r2SCAN+U+rVV10 gives monoclinic Co2ClF3 in No. 12 an electron m* (∥ b) of 15 m_e. r2SCAN+rVV10 gives triclinic C21H13N3O2 in No. 2 an electron effective mass along an axis tilted 12 degrees from [10−1] of 4.8 m_e and an electron effective mass along an axis tilted 16 degrees from [101] of 10 m_e. DFT (r2SCAN) gives tetragonal FrCuF4 in No. 127 an ab-plane effective electron mass of 4.4 m_e and an effective electron mass in the c direction of 1.1 m_e. r2SCAN+rVV10 gives orthorhombic Ag2MnSiSe4 in No. 31 an effective electron mass in the c direction of 0.23 m_e, an electron effective mass along a of 0.24 m_e and an electron m* (∥ b) of 0.29 m_e. DFT (r2SCAN) predicts that tetragonal LiLa2AgO2S2 in No. 115 has an ab-plane effective electron mass of 0.42 m_e and an effective electron mass in the c direction of 0.61 m_e. r2SCAN+rVV10 predicts that Ra2PI in R-3m has an ab-plane effective electron mass of 0.47 m_e and an effective electron mass in the c direction of 0.48 m_e. r2SCAN+rVV10 gives hexagonal CeHBrCl in No. 186 an ab-plane effective electron mass of 23 m_e. r2SCAN+U predicts that orthorhombic CaCr2O(PO4)2 in No. 62 has an electron m* (∥ b) of 2.8 m_e and an effective electron mass in the c direction of 42 m_e. r2SCAN+rVV10 predicts that tetragonal RbLi2SbS4 in No. 121 has an ab-plane effective electron mass of 0.81 m_e and an effective electron mass in the c direction of 0.66 m_e. DFT (r2SCAN) predicts that orthorhombic Bi(SeO3)Cl in No. 19 has an electron m* (∥ b) of 0.64 m_e, an effective electron mass in the c direction of 1.4 m_e and an electron effective mass along a of 4.5 m_e. r2SCAN+U predicts that monoclinic CoMnAsO6 in No. 15 has an effective mass mn* for electrons 13° away from the c axis of 2.6 m_e and an electron mass in a direction 13° away from the perpendicular to the b–c plane of 16 m_e. DFT (r2SCAN) predicts that triclinic Cs2Np3O8(SeO3)2 in No. 2 has an electron effective mass along an axis tilted 7 degrees from [011] of 5.8 m_e and an electron mass in a direction 8° away from the perpendicular to the b–c plane of 11 m_e. DFT (r2SCAN) gives Gd2Ge2O7 in P1 an effective mass of electrons at an angle of 28° to the crystallographic b axis of 0.56 m_e, an electron mass in a direction 28° away from the perpendicular to the b–c plane of 0.57 m_e and a conduction-band effective mass normal to the (001) plane of 1.1 m_e. r2SCAN+U gives monoclinic Rb2Ni(SeO4)2·6H2O in No. 14 an electron mass 6° off the a-axis of 0.60 m_e, an electron effective mass along a direction 6° from the reciprocal axis c* of 0.61 m_e and an electron m* (∥ b) of 0.63 m_e. r2SCAN+rVV10 predicts that RbCuPuTe3 in Cmcm has an electron effective mass along a of 3.5 m_e and an effective electron mass in the c direction of 6.5 m_e. r2SCAN+rVV10 predicts that triclinic C16H30Al2N2O2 in No. 2 has an electron effective mass along an axis tilted 27 degrees from [101] of 1.4 m_e, an electron effective mass along an axis tilted 8 degrees from [10−1] of 5.5 m_e and an effective electron mass at 2° to the b* axis of 24 m_e. r2SCAN+rVV10 gives triclinic CuV2F12 in No. 2 an electron effective mass along an axis tilted 23 degrees from [110] of 6.9 m_e and an electron effective mass along an axis tilted 6 degrees from [1−1−1] of 16 m_e. r2SCAN+rVV10 predicts that CsK3Tl2Br6 in C2/m has an electron m* (∥ b) of 0.42 m_e, an electron effective mass along a direction 25° from the reciprocal axis c* of 0.88 m_e and an electron effective mass along an axis tilted 3 degrees from [10−1] of 1.6 m_e. DFT (r2SCAN) predicts that monoclinic K4Ti2(PO4)F9 in No. 14 has an electron m* (∥ b) of 15 m_e. r2SCAN+rVV10 predicts that Na3InSb2 in P21/c has an electron m* (∥ b) of 0.39 m_e, an electron mass 15° off the a-axis of 0.48 m_e and an electron effective mass along a direction 15° from the reciprocal axis c* of 0.87 m_e. DFT (r2SCAN) gives Na2PbHgF8 in P2/m an effective mass of electrons in the [101] direction of 0.65 m_e, an electron m* (∥ b) of 1.0 m_e and an effective mass of electrons in the [10−1] direction of 1.1 m_e. r2SCAN+U+rVV10 gives monoclinic CaCo4(TeO3)4Cl2 in No. 15 an electron m* (∥ b) of 2.8 m_e, an effective mass mn* for electrons 8° away from the c axis of 3.0 m_e and an electron mass in a direction 8° away from the perpendicular to the b–c plane of 8.2 m_e. r2SCAN+rVV10 predicts that Ba3Sb2S7 in C2/c has an effective mass mn* for electrons 18° away from the c axis of 0.89 m_e, an electron m* (∥ b) of 1.2 m_e and an electron mass in a direction 18° away from the perpendicular to the b–c plane of 3.3 m_e. DFT (r2SCAN) gives monoclinic Am(BF4)2 in No. 12 an effective mass mn* for electrons 2° away from the c axis of 0.58 m_e, an electron m* (∥ b) of 0.77 m_e and an electron mass in a direction 2° away from the perpendicular to the b–c plane of 0.85 m_e.